Simulation summary

| Crystal | Symmetry | Theory | Remark | Result |
|---|---|---|---|---|
| Ca₃Mn₂W₂O₁₂ | #1 | r2SCAN+U | - | elastic tensor component C45 -10.3 GPa; elastic tensor component C46 0.5 GPa; elastic tensor component C56 3.5 GPa |
| LaIrPtSi₂ | #129 | DFT-r2SCAN | - | E_f -1.2 eV/atom |
| C₆H₃O₂NCl₂ | #2 | r2SCAN+rVV10 shifted to the HSE06 gap | - | direct absorption edge (α = 1 μm⁻¹) 3.37 eV; calculated absorption onset relative to the band gap 0.10 eV; direct absorption edge (α = 10 μm⁻¹) 3.63 eV; α_direct at λ = 589 nm 0.00 per μm; maximum theoretical PV efficiency for a 0.5-micrometer-thick absorber (direct absorption only) 1.9 % |
| RbTeF₅ | #62 | r2SCAN shifted to the HSE06 gap | - | refractive index at 589 nm for light polarized along a 1.49; refractive index at 589 nm for light polarized along b 1.58; refractive index along the c axis at 589 nm 1.57 |
| LaZrSb₂ | #166 | r2SCAN+rVV10 | - | 5d orbital population per La atom (occupied states) 2.2; 4f orbital population per La atom (occupied states) 0.2; barycentre of the filled part of the La 4f band referenced to the Fermi energy -1.68 eV; 4d orbital population per Zr atom (occupied states) 3.0; barycentre of the filled part of the Zr 4d band referenced to the Fermi energy -2.59 eV; 5s orbital population per Sb atom (occupied states) 1.5 |
| Hf₃Nb₂B₆ | #65 | DFT-r2SCAN | - | shortest B–B distance 1.83 Å; nearest-neighbour bond length d(Nb–B) 2.45 Å; nearest-neighbour bond length d(Hf–B) 2.47 Å |
| Ni2CuZn4 | I4/mmm | DFT-r2SCAN | - | ε″ (interband, 3 eV) 11; ε″ (interband, 5 eV) 6.0 |
| Cs₂TlAsF₆ | #225 | DFT-r2SCAN | - | 4s orbital population per As atom (occupied states) 1.8; band center ε_4s − E_VBM of occupied As states -8.43 eV; 4p orbital population per As atom (occupied states) 1.2; band center ε_4p − E_VBM of occupied As states -6.66 eV; 2p orbital population per F atom (occupied states) 5.6; band center ε_2p − E_VBM of occupied F states -4.75 eV |
| C₇H₁₄BrNO | #2 | r2SCAN+rVV10 | - | average QTAIM atomic volume of C 9.1 Å3; average QTAIM atomic volume of H 6.0 Å3; average QTAIM atomic volume of O 14.5 Å3; average QTAIM atomic volume of N 8.5 Å3; average QTAIM atomic volume of Br 42.3 Å3 |
| Ta₉Nb₂ | #12 | DFT-r2SCAN | metallic, and in good metals electrons carry most of the heat | B/G ratio 3.26; longitudinal sound velocity 4.28 km/s; sound velocity vT (shear mode) 2.00 km/s; average sound velocity 2.25 km/s; θ_Debye 255 K; minimum lattice thermal conductivity 0.67 W m-1 K-1 |
| C₁₁H₁₁NO₂ | #11 | r2SCAN+rVV10 shifted to the HSE06 gap | - | direct absorption edge (α = 1 μm⁻¹) 4.25 eV; calculated absorption onset relative to the band gap 0.36 eV; direct absorption edge (α = 10 μm⁻¹) 4.35 eV; α_direct at λ = 589 nm 0.00 per μm; maximum theoretical PV efficiency for a 0.5-micrometer-thick absorber (direct absorption only) 0.0 % |
| La2YCu9 | R-3m | DFT-r2SCAN | - | 400–700 nm absorption cross section per volume of a sphere in water in the small-particle limit 20 μm²/μm³; 700–1350 nm absorption cross section per volume of a sphere in water in the small-particle limit 3.9 μm²/μm³ |